With DFT-PBEsol, we obtain for Ti3PtCo2 (P4/mmm) an aggregate shear-wave velocity V_S of 2.515 km s⁻¹ and a Debye temperature from elastic constants of 354.7 K.